Simulation summary

Formula  System  Theory  Remark  Largest angle subtended at Si by F and O [°]
gaseous SiF3(OH)⁻  doublet, anion of: trifluoro(hydroxy)silane  ωB97X-D3(BJ)  the ion is at best metastable  108